## Co substituting for Ni at the (110) twin boundary in MnP-type NiSi, 1.47 solute atoms per nm²
RPBE results
remark: not checked against measurements; the solute's site lies off the boundary plane
ΔE$_{seg}$, most stable site, referenced to the like site in bulk NiSi (negative for binding): -0.02 eV